Calculated properties

Formula; Symmetry; Case; Method; Remark; Result
α-PdCl2(110); -; top Pd atom (originally bonded to 4 Cl) carrying 1 NH3, 1.55 nm² cell; r²SCAN+rVV10; -; "Bader charge on Pd 0.72 e; summed ligand Bader charge 0.25 e; outward atomic displacement of Pd 0.02 angstrom; smallest bond length linking the palladium atom to the surface 2.31 angstrom; number of bonds anchoring the palladium atom to the surface that remain 3"
monoclinic ZrO2; P21/c; interstitial Pd; DFT-r2SCAN; -; "palladium Bader net charge at a total defect charge of +4 1.34 e; palladium Bader net charge at a total defect charge of +3 1.06 e; palladium Bader net charge at a total defect charge of +2 0.78 e; palladium Bader net charge at a total defect charge of 0 0.08 e"
wurtzite ZnO; P6₃mc, hexagonal; Pd_Zn center; DFT-r2SCAN; -; "palladium Bader net charge at a total defect charge of +1 1.12 e; palladium Bader net charge at a total defect charge of 0 0.88 e; palladium Bader net charge at a total defect charge of -1 0.47 e"
tungstenite (WS₂); P6₃/mmc, hexagonal; Pd_W center; r²SCAN+rVV10; this charge state isn't settled; palladium Bader net charge at a total defect charge of 0 0.33 e
sinoite (Si₂ON₂); -; Pdᵢ center; DFT-r2SCAN; this charge state isn't settled; palladium Bader net charge at a total defect charge of +2 0.74 e
alpha-Al₂O₃; -; Pdᵢ center; DFT-r2SCAN; the guest may have taken a host atom's site; "palladium Bader net charge at a total defect charge of +4 1.51 e; palladium Bader net charge at a total defect charge of +3 1.28 e"
alpha-Si3N4; P31c; interstitial Pd; DFT-r2SCAN; this charge state isn't settled; palladium Bader net charge at a total defect charge of +2 0.77 e
tetragonal ordered Ge₀.₂₅Si₀.₇₅; P4̄m2, tetragonal; Pd_Si center, at the 1c lattice site of an ordered alloy, surrounded by 4 silicon atoms averaging 2.36 Å from the site; DFT-r2SCAN; may be far off, from a poor partition; "palladium Bader net charge at a total defect charge of +2 -0.94 e; palladium Bader net charge at a total defect charge of +1 -0.98 e; palladium Bader net charge at a total defect charge of 0 -1.04 e; palladium Bader net charge at a total defect charge of -1 -1.09 e"
zinc-blende GeSi; F-43m; Pd on Si's site; DFT-r2SCAN; -; "palladium Bader net charge at a total defect charge of 0 -0.47 e; palladium Bader net charge at a total defect charge of -1 -0.55 e"
ferroelectric orthorhombic HfO₂; -; Pd_Hf center; DFT-r2SCAN; -; "palladium Bader net charge at a total defect charge of +2 1.47 e; palladium Bader net charge at a total defect charge of +1 1.55 e; palladium Bader net charge at a total defect charge of 0 1.50 e; palladium Bader net charge at a total defect charge of -1 1.29 e; palladium Bader net charge at a total defect charge of -3 0.61 e; palladium Bader net charge at a total defect charge of -4 0.10 e"